Simulation summary

Within hybrid DFT (HSE06), the nitrogen-decorated oxygen vacancy close to the a-Al$_{2}$O$_{3}$/bixbyite-In$_{2}$O$_{3}$(001) interface (4.7 Å into the bixbyite In2O3 from interface 1) (remark: one site in one model; this method missed its lab check) is found to have an E$_{V}$-referenced ε(+3/+2) of bixbyite In$_{2}$O$_{3}$ of 1.36 eV, an E$_{V}$-referenced ε(+2/0) of bixbyite In$_{2}$O$_{3}$ of 1.60 eV and an E$_{V}$-referenced ε(0/-1) of bixbyite In$_{2}$O$_{3}$ of 1.88 eV.